First-principles data

cubic perovskite FeBaO3, Ta dopant on a Ba site (Ta_Ba), 1 in 8; r2SCAN-L (remark: doubtful); total magnetization of the cell 28.26 μ_B
Sn7Ru3 (Im-3m), Os dopant on a Ru site (Os_Ru), 1 in 12; r2SCAN; ΔE_sub 0.73 eV